According to DFT-PBEsol, VZn2Al in P4/mmm (on the lattice of NbZn2Al) (remark: without LO-TO splitting) has a highest Γ-point phonon frequency of 291 cm⁻¹.
At the DFT-PBEsol level, tetragonal Al$_2$CS in P-4m2, no. 115 (remark: without LO-TO splitting) shows a highest Γ-point phonon frequency of 713 cm⁻¹.
At the DFT-PBEsol level, tetragonal ordered MgS$_{0.8}$Te$_{0.2}$ in I-4m2, no. 119 ((001) biaxial strain, ε = -1%) (remark: without LO-TO splitting) shows a highest Γ-point phonon frequency of 387 cm⁻¹.
According to DFT-PBEsol, In4AlAs5 in R3m (remark: without LO-TO splitting) has a highest Γ-point phonon frequency of 349 cm⁻¹.